Calculated properties

adsorbed BC on the Si-terminated (011) facet of IrSi (axes chosen so that b < a < c); r²SCAN+rVV10//rev-vdW-DF2 (remark: the same calculation in rev-vdW-DF2 missed its lab check; the surface itself rearranges); formation energy (against BH3(g), CH4(g) and H2(g)): 2.11 eV
gas-phase reaction Mg(acac)2(OH2) → Mg(acac)2 + H2O, acac: acetylacetonato; a collision-limit estimate on ωB97M-V//PBE0-D3(BJ) (remark: not checked against measurements); log10 of an upper bound on the high-pressure rate constant in s⁻¹ (200 °C): 11.6; log10 of an upper bound on the high-pressure rate constant in s⁻¹ (300 °C): 12.4; log10 of an upper bound on the high-pressure rate constant in s⁻¹ (400 °C): 12.9
a-HfO2 (6.7 OH/nm²), (cyclopentadienyl)tris(dimethylamido)zirconium adsorbed, A = 1.19 nm², P = 10 Pa; transition-state theory on optB88-vdW//r²SCAN+rVV10 (remark: not checked against measurements; includes a rearrangement of the surface; one patch of a glass that a learned potential made); log10 of the equilibrium fractional coverage by the intact molecule, ignoring reactions (250 °C): -2.5
cleavage of the silicon–chlorine bond by aqueous F⁻ on a halogen-etched silicon surface modeled as a Si(SiH3)3–Cl cluster, 1 further explicit water, etchant at 1 mol/L, associative path; PBE0-D3(BJ)/SMD//B3LYP-D4 (remark: this method missed its lab check; rough, as its top isn't a saddle; with so few waters the separated reactants lie too high, so the etchant seems too reactive); Gibbs energy barrier at 25 °C (largest rise from the reactants or any minimum reached first): 40.1 kJ/mol; log10 of the Eyring rate per bond in s⁻¹ (25 °C, 1 mol/L of etchant): 5.8
AlN(10-10), with one NH2 on each top Al and one H on each top N, after adsorbing 1.1 HCl per nm², lateral cell area of 0.93 nm²; r²SCAN+rVV10; mean Bader charge (added H bonded to 1 N): 0.45 e; mean H-N bond length (added H bonded to 1 N): 1.035 Å
WCl5/α-Al2O3(0001) (clean surface), 0.73 intact molecules per nm²; ωB97M-V//r²SCAN+rVV10 (remark: not checked against measurements; at best metastable, as a reacted form is lower in r2SCAN+rVV10; a bond of the surface opens); adsorption energy (negative if bound): -3.22 eV
C14 YOs2 (space group P63/mmc), r2SCAN structure; r2SCAN meta-GGA; mean Fermi velocity: 3.51 ×10⁵ m/s
Ge-I, divacancy (VGe–VGe), at the measured lattice, charge -1, spin 1/2, about Cs symmetry, nucleus: Ge with 4 Ge at 2.45 to 2.54 Å, 3.97 Å from the atom with the most spin, mean of 2 alike; DD-PBE0 on HSE06 geometries (remark: this charge is never the stable one; may be spin-contaminated; the isotropic part lacks core polarization); isotropic ⁷³Ge hyperfine coupling a: -10.6 MHz; axial ⁷³Ge hyperfine coupling b (A∥ = a + 2b): -1.46 MHz
silanol-terminated SiO2 (α-cristobalite, (101) face) with 4.9 single ≡Si–OH sites per nm², Hf atom (in C12H15HfO; bonded to O and 10 C, and to O of the surface) of the adsorbed product of the step O-Hf(MeCp)2(OMe)* + H2O → O-Hf(MeCp)2(OH)* + MeOH (earlier: Hf(MeCp)2Me(OMe) binds at O-H and loses Me as CH4), adsorbate coverage of 0.61 per nm²; r²SCAN+rVV10 (remark: the product may have lower forms); bond length Hf-O: 2.04 Å; shortest bond length Hf-C: 2.48 Å; longest bond length Hf-C: 2.57 Å; bond length Hf-O (to the surface): 1.98 Å; height above the adsorbate-free surface's top heavy atom: 2.0 Å
amorphous In-Ga oxide (In:Ga = 2:1), In atom (bonded to 6 O at 2.05 to 2.44 Å), defect-free, quenched sample 2; LAK on r²SCAN geometries (remark: such values missed their lab check, which had only other elements; a learned potential made the glass); quadrupole coupling C_Q of ¹¹⁵In: -215 MHz
O + Xe system (two neutral atoms in free space), lowest-energy state found, zero impact parameter, as a function of c.m. collision energy; scalar-relativistic MP2 (remark: not checked against measurements); distance of closest approach (at 1 eV): 1.666 Å; distance of closest approach (at 3 eV): 1.540 Å; distance of closest approach (at 10 eV): 1.359 Å; distance of closest approach (at 30 eV): 1.169 Å; distance of closest approach (at 100 eV): 0.937 Å; distance of closest approach (at 300 eV): 0.702 Å
TeZn (space group #216), interstitial Cu atom (Cu_{i}); HSE06 hybrid DFT (remark: the guest may have taken a host atom's site); distance from the Cu atom to its nearest neighbour, Zn (charge -1): 2.54 Å
the gas-phase reaction Si(NMe2)3(NEt2) → Si(NHEt)(NMe2)3 + C2H4; transition-state theory on ωB97M(2)//PBE0-D3(BJ) (remark: not checked against measurements); log10 of the high-pressure rate constant in s⁻¹ (200 °C): -18.8; log10 of the high-pressure rate constant in s⁻¹ (300 °C): -13.2; log10 of the high-pressure rate constant in s⁻¹ (400 °C): -9.3
a-InGaZnO4 model prepared by cooling at 3 K/ps, O atom (neighbours Ga at 1.86 Å (which has 4 O), Zn at 2.02 Å (4 O), Zn at 2.08 Å (4 O), Zn at 2.17 Å (4 O); 2.56 Å from the defect) at an O vacancy (charge +2; the missing O was bonded to 1 In and 2 Ga; nearest metals Ga at 2.4 Å, Zn at 2.7 Å, Ga at 2.7 Å, In at 2.8 Å and Zn at 2.8 Å), 1 eV smearing, energy calibration from the experimental ZnO peak position; r²SCAN with a full core hole (remark: such values missed their lab check; a learned potential made the glass); onset of the O K-edge absorption (where the cross-section reaches 0.25 Mb): 532.05 eV; centroid of the O K-edge absorption (over 528 to 548 eV): 538.44 eV; peak energy of the O K-edge absorption (1st of 3 peaks): 534.1 eV; peak energy of the O K-edge absorption (2nd of 3 peaks): 543.6 eV; peak energy of the O K-edge absorption (3rd of 3 peaks): 547.2 eV
MoF3(ads) → MoF2(ads) + F(ads) on the Mo(111) surface; rev-vdW-DF2 (remark: this method puts whole depositions too far uphill); reaction energy (each species adsorbed separately): 0.00 eV
P21/c monoclinic phase of HfO2 with Ca dopants at 3.12% of cation sites and charge-neutralizing O vacancies at 1.56% of sites, polar-phase (111) in-plane lattice, ε∥ = +3%, this phase in its lowest-energy epitaxial orientation, single quasirandom Hf31CaO63 supercell; HSE06 on r²SCAN+rVV10 geometries (remark: not checked against measurements); highest filled level relative to the polar Pca21 film's (aligned at the anions): -0.11 eV; lowest empty level relative to the polar Pca21 film's (aligned at the anions): -0.12 eV